DFT results

| compound | symmetry | case | functional | remark | result |
|---|---|---|---|---|---|
| Ba35ZnO36 | P1 | - | r²SCAN0 | - | theoretical energy band gap 4.9 eV |
| Sr4O3(O2) | P4/mmm | - | r2SCAN meta-GGA | - | net spin moment 0.0 μB per atom |
| BiSc2SbO8 | P2 | - | r²SCAN+rVV10 | - | theoretical minimum direct energy gap 2.13 eV |
| YZr2O5Cl | P21/c | - | DFT (PBEsol) | - | volume 13 A^3/atom |
| Bi2HgO4 | C2/m | - | r²SCAN+rVV10 | - | formation energy per atom -1.0 eV/atom |
| (10-10) alpha-aluminum fluoride surface | - | - | r2SCAN meta-GGA | on (10−10), next to Al and F | activation barrier E_a for dissociative adsorption of H2(g) calculated with the r2SCAN functional 1.52 eV; H2 dissociation TS energy (r2SCAN) 1.52 eV |
| Pd3As | Pnma | - | HSE06 hybrid DFT | - | theoretical energy band gap 0.0 eV |
| Nb3AsS3 | P63/m | - | r²SCAN+rVV10 | - | net spin moment 0.0 μB per atom |
| CdBe4Te5 | Imm2 | - | r²SCAN+rVV10 | - | theoretical energy band gap 1.9 eV |
| K2PbSnBr2Cl4 | P21/c | (11-2) surface | r²SCAN+rVV10 | perhaps lowered by a distortion | specific surface energy 0.2 J/m² |
| ordered In0.875Al0.125As | P21212 | - | r²SCAN+rVV10 | - | bulk elastic modulus 62 GPa |
| CuMg4O5 | Pnnm | - | r²SCAN+U | - | net spin moment 0.0 μB per atom |
| (010) AlMo3Si2ON8H3 surface | Cm | - | r²SCAN+D4 | - | ionization energy 5.0 eV |
| Ti4AgGa7Al4 | Immm | - | r2SCAN meta-GGA | - | volume 15 A^3/atom |
| La2MoO6 | C2/c | - | r²SCAN+U | - | static relative permittivity 19 |
| (101) TiFe2Co2Ni surface | P4/nmm | - | r2SCAN meta-GGA | - | specific surface energy 2.5 J/m² |